Computed values

Within HSE06 + spin-orbit coupling, p-type carriers in LiInP₂O₇ (space group P2₁) (remark: The holes are so heavy that they may hop rather than move in bands, which the calculation assumes) is found to have a largest ratio of power factor to scattering time at room temperature of 7.3 ×10¹⁰ W/(m K² s), a largest ratio of power factor to scattering time at 600 K of 5.8 ×10¹⁰ W/(m K² s) and a largest ratio of power factor to scattering time at 900 K of 5.6 ×10¹⁰ W/(m K² s).